DFT results

When the reaction SiH3OC(CF3)(CHC(CF3)(O))* → SiH2OC(CF3)(CHC(CF3)(O))* + H* on Rh(211) is calculated with optB88-vdW//rev-vdW-DF2 (remark: the same calculation in rev-vdW-DF2 missed its lab check; a much lower path may exist; it probably has a faster way to split; no saddle was found on the path; further bonds break past the saddle), the forward barrier on the proposed reaction coordinate, measured from the adsorbed reactant is 1.98 eV and the top of the proposed energy profile, with the gas-phase reactant as the zero of energy is -0.54 eV.
When an N atom (in C9H24N3Zr; bonded to 2 C and Zr) of the adsorbed product of the step O-H* + Zr(NEtMe)4 → O-Zr(NEtMe)3* + HNEtMe on hydroxyl-covered monoclinic ZrO₂(-111) with a bridging OH density of 4.5 × 10¹⁴ cm⁻² (coverage 0.75 per nm²) is calculated with PBEsol ΔSCF on r2SCAN+rVV10 geometries (remark: its lab check passed, but had no case like this; the product may have lower forms), the EB(N 1s) (adsorbate-free surface E_vac = 0, calibrated to one experimental line) is 402.29 eV.
We ran r2SCAN+rVV10 on the reaction H(g) → H(surface) on H-covered Al(111) at a coverage of 10.9 H atoms/nm², starting from the clean surface (0.83 nm² cell) (remark: this method missed its lab check; a rebuilt layer, which a real surface needn't reach) and found that its mean energy change of the reaction on going from zero to this coverage is -2.26 eV.
When an O atom (bonded to 1 Ga and 2 Zn; 3.39 Å from the defect) at an O vacancy (charge 0; the missing O was bonded to 2 In and 1 Ga; nearest metals Ga at 1.8 Å, In at 1.8 Å, In at 2.7 Å, Ga at 2.9 Å and Zn at 3.3 Å) in amorphous InGaZnO₄ with a low mass density of 5.53 g cm⁻³ is calculated with r²SCAN (remark: not checked against measurements; a learned potential made the glass; with the core hole its sign may differ), the O 1s BE shift (initial state only) vs. mean O BE of the defect-free film is -0.37 eV and the O 1s BE shift (initial state only, same atom, defective minus pristine) is -0.25 eV.
When gaseous GeMe3(NHMe) (name: trimethyl(methylamino)germane) is calculated with ωB97X-D3(BJ), the E_ZPE is 4.479 eV.
When Au2TiAl (Fm-3m) (r2SCAN structure) is calculated with LAK + Boltzmann transport with a constant mean free path (remark: the same calculation in r2SCAN missed its lab check; the lattice has imaginary phonons at 295 K in one or more functionals), the 295 K ordinary Hall coeff. (low field, − for electrons, + for holes) is -3.86 ×10⁻¹⁰ m³/C.
When the gas-phase reaction SiH3(NsBu2) + NH3 → SiH2(NH2)(NsBu2) + H2 is calculated with transition-state theory on ωB97M-V//PBE0-D3(BJ) (remark: not checked against measurements; the barrier from the reactants' complex may be much higher), the decadic logarithm of the rate per molecule (s⁻¹) at T = 200 °C with 100 Pa of the co-reactant is -15.4, the decadic logarithm of the rate per molecule (s⁻¹) at T = 300 °C with 100 Pa of the co-reactant is -12.4 and the decadic logarithm of the rate per molecule (s⁻¹) at T = 400 °C with 100 Pa of the co-reactant is -10.3.
When Ag (Fm-3m) is calculated with r²SCAN (remark: not checked against measurements), the area-normalized bulk ballistic conductance G_bal/A along [10-1] at room temperature is 0.907 ×10¹⁵ S/m².
When the reaction cyclo[C(CH2CH3)CH2CH2CH2CH]* → cyclo[C(CH2CH3)CH2CH2CHCH]* + H* on Ni/Si-terminated NiSi(010) (axes b < a < c) is calculated with optB88-vdW//rev-vdW-DF2 (remark: the same calculation in rev-vdW-DF2 missed its lab check), the Ea from the adsorbed reactant is 1.28 eV and the saddle-point energy with respect to the gaseous reactant is -0.65 eV.
When zinc blende AlN doped with 8.33% B on the cation sites (stress-free, one quasi-random Al44B4N48 cell) is calculated with r2SCAN+rVV10 (remark: not checked against measurements), the a-axis lattice constant is 4.306 angstrom.
When a Zn atom (neighbours O at 1.93, 1.95, 2.02 and 2.05 Å; nearest metal In at 3.04 Å; 2.35 Å from the defect) at interstitial H (charge +1; as a hydroxyl; nearest metals Zn at 2.4 Å, Zn at 2.5 Å, Ga at 2.6 Å, In at 2.7 Å and In at 2.8 Å) in a-InGaZnO (In:Ga:Zn = 4:2:3) is calculated with HSE06 ΔSCF on r2SCAN geometries (remark: not checked against measurements; a learned potential made the glass; without the cell's charged background, about 0.2 eV higher per unit of positive charge), the Zn 2p core-level binding energy shift relative to the Zn average in the defect-free film is 0.28 eV.
When an isolated slab with 10 metal-atom layers built from bulk ferroelectric Pca21 Hf₀.₅Zr₀.₅O₂ in the (110) orientation (polar axis c, Hf and Zr in alternate planes, bare) is calculated with r2SCAN+rVV10 (remark: not checked against measurements), the ECoN in cation layer 1 from the surface (mean of both sides) is 5.3, the ECoN in cation layer 2 from the surface (mean of both sides) is 6.6, the ECoN in cation layer 3 from the surface (mean of both sides) is 6.9, the ECoN in cation layer 4 from the surface (mean of both sides) is 6.8 and the ECoN in cation layer 5 from the surface (mean of both sides) is 6.8.
We ran ωB97M-V/C-PCM//B3LYP-D4 on the reaction of H₂O₂ with Si(OSiH₃)₃–OH (model compound for SiO₂) in water that cleaves the Si–O linkage but not the reagent's O–O bond (3 further explicit waters, etchant at 1 mol/L, associative path) (remark: this method missed its lab check; the change with temperature is unreliable) and found that its log10(k_Eyring/s⁻¹) per bond at 80 °C with 1 mol/L etchant is -3.0.
We ran transition-state theory with Eckart tunneling on ωB97M-V//ωB97X-D3(BJ) on the gas-phase oxidative addition Rh(MeCp) + Si2H6 → Rh(MeCp)(SiH3)2 (remark: this method missed its lab check on rates; in ωB97M-V at 300 °C it's limited by collisions, so only an upper bound; needs a change of spin, so may be far slower; overstated, as the saddle lies below the reactants; may be far slower at low pressure; a path in another spin may be far faster) and found that its base-10 logarithm of the probability of reaction per collision on the triplet surface at 100 °C in the high-pressure limit is 0.0, its base-10 logarithm of the probability of reaction per collision on the triplet surface at 200 °C in the high-pressure limit is 0.0, its base-10 logarithm of the probability of reaction per collision on the triplet surface at 300 °C in the high-pressure limit is 0.0 and its base-10 logarithm of the probability of reaction per collision on the triplet surface at 400 °C in the high-pressure limit is 0.0.
We ran B2GP-PLYP-D3(BJ)//ωB97X-D3(BJ) on the gas-phase dissociative ionization e⁻ + GaCl3(NMe3) → GaCl3 + NMe3⁺ + 2 e⁻ (remark: not checked against measurements) and found that its thermochemical threshold at 0 K is 9.47 eV.
We ran ωB97M-V//ωB97X-D3(BJ) on the encounter complex of SiBr₄ and SiH₂ preceding the gas-phase insertion that yields SiH₂BrSiBr₃ (singlet) (remark: not checked against measurements) and found that its enthalpy relative to the separated reactants at 298 K is -28.5 kJ/mol.